Hf0.5Zr0.5O2 in the antipolar Pbca phase with La substituting on 6.25% of cation sites and O-site vacancies on 1.56% (compensating) plus 1.56% (uncompensated) of O sites, stress-free, Hf15Zr15La2O62 SQS supercell, one configuration
functional: GGA-PBEsol
remark: not checked against measurements
pseudocubic short-axis length: 5.027 Å
intermediate-length cell edge in the pseudocubic setting: 5.096 Å
pseudocubic long-axis length: 5.257 Å

SiH4 adsorbed on the Si-precovered (13.7 nm⁻²), Co/Si-terminated (100) surface of CoSi, 1.17 nm² surface supercell
functional: rev-vdW-DF2
remark: this method missed its lab check on clean surfaces
adsorption energy (negative values indicate binding): -0.27 eV

β-Si3N4 in P63/m, C on Si's site next to Ti on Si's site, net spin 0 μB at charge 0 and 1 μB at charge -1, in a metastable form at charge 0
functional: HSE
ε(0/−1) − E_v: 3.09 eV
E_c − ε(0/−1): 2.68 eV

non-crystalline In-Zn oxide of metal composition In:Zn = 1:2, O atom (bonded to 3 In and 1 Zn; to 3 In and 2 Zn without the defect; 3.20 Å from the defect) at an O vacancy (charge 0; the missing O was bonded to 3 In and 2 Zn; nearest metals Zn at 1.6 Å, In at 1.9 Å, In at 2.4 Å, Zn at 2.4 Å and In at 2.7 Å)
functional: r²SCAN
remark: such values missed their lab check; a learned potential made the glass; includes a lasting rearrangement of the glass
¹⁷O quadrupolar coupling constant C_Q: 2.08 MHz
η_Q: 0.08

amorphous In-Zn oxide (In:Zn = 1:1), O atom (bonded to 2 In and 2 Zn; 2.93 Å from the defect) at interstitial H (charge -1; as a hydroxyl; nearest metals Zn at 2.5 Å, Zn at 2.7 Å, In at 2.8 Å, In at 2.8 Å and In at 3.0 Å)
functional: r²SCAN
remark: not checked against measurements; a learned potential made the glass; it may ionize in a larger cell; metals trap two of the electrons, and in HSE06 such forms are almost never as stable as charge +1; without the cell's charged background, about 0.2 eV higher per unit of positive charge; with the core hole its sign may differ
O 1s binding energy shift in the initial-state approximation, relative to the O mean in the pristine film: -0.28 eV
ΔE_B(O 1s, initial state) with respect to the same site in the defect-free cell: -0.27 eV

cubic diamond (C), substitutional Au (AuC), charge +1, spin 1, about C3v symmetry, nucleus: Au with 7 C at 1.90 to 2.52 Å, part of the defect and with the most spin
functional: PBEsol on HSE06 geometries
Voronoi spin population of the atom: 0.378 electrons

the aqueous cleavage of the Si-O bond of SiF-O at a corner of the cube Si8O12, whose other corners bear H (a cluster model of SiO2) by water (helped by H3PO4), 3 further explicit waters, etchant at 1 mol/L, associative path
functional: B3LYP-D4/C-PCM
remark: this method missed its lab check
free energy rise between the two structures that determine the ωB97M-V barrier (25 °C): 64.7 kJ mol⁻¹

Si-I, S-Sb pair (SSi–SbSi), net spin moment: 0 μB for charge +1, 1 μB for charge 0
functional: HSE
remark: it has rearranged away from the named sites; depends on the cell's size; such values missed their lab check
structural relaxation energy of the q = +1 state from the atomic positions of the q = 0 state: 0.03 eV
Huang–Rhys factor for lattice relaxation after the charge-state change 0 → +1, evaluated in charge state +1: 1.0
effective vibrational quantum ħΩ at charge +1 along the generalized coordinate Q between charge states +1 and 0: 30 meV
structural relaxation energy of the q = 0 state from the atomic positions of the q = +1 state: 0.03 eV
Huang–Rhys factor for lattice relaxation after the charge-state change +1 → 0, evaluated in charge state 0: 0.95
effective vibrational quantum ħΩ at charge 0 along the generalized coordinate Q between charge states +1 and 0: 28 meV

bare NiAl(110), ordered monolayer of the phosphonic acid C18H39O3P (R-PO(OH)2 → RPO3* + H2, R = octadecyl), 4.33 molecules per nm², 1 per cell
functional: BEEF-vdW on rev-vdW-DF2 geometries
remark: not checked against measurements
reaction energy per molecule relative to the uncoated surface and gas-phase molecules (negative = favorable): -2.97 eV
φ (uncoated substrate): 4.93 eV

the gas-phase protolysis NbBr5 + HCOOH → Nb(HCOO)Br4 + HBr
functional: ωB97X-D3(BJ)
reaction entropy change ΔS at 298 K and a pressure of 1 bar: -24.1 J/(mol K)

(101)-oriented alpha-cristobalite SiO2 with 4.9 Q3 Si-OH surface sites per nm², band of the O-H stretch of hydrogen-bonded OH bonded to Si (the lower in wavenumber of 2 such; one mode per cell) at the reacting site after the step O-SiMe3* + SiH2(NEt2)2 → O-SiH2(NEt2)* + SiMe3(NEt2) (earlier: SiMe3(NMe2) binds at O-H and loses NMe2 as HNMe2), 1.6 nm² supercell
functional: r2SCAN+rVV10
remark: the product may have lower forms
average length of the stretching bonds: 1.002 Å
bond-parallel Cartesian force constant k_∥ between the two bonded atoms: 31.8 eV/Å²
length of the H···N hydrogen bond: 1.74 Å

otherwise H-covered GaN(0001), reaction Zn(C2H5)2(g) + NH2* → NH(ZnC2H5)* + C2H6(g) (exchange with a surface group; the two bonds swap partners) at a surface Ga atom, H on three top atoms in four, a neighbouring Ga bears H, 1.05 nm² cell
functional: RPBE//r2SCAN+rVV10
remark: not checked against measurements; a barrierless path may exist; a higher saddle may lie on the way; the saddle covers only a later part of the step; the surface rearranged as it relaxed
activation energy from the start of the reaction path: 1.30 eV
E_TS relative to separated reactants: 0.59 eV
overall kinetic barrier for reaction and desorption (largest cumulative climb between any state and a later one): 1.30 eV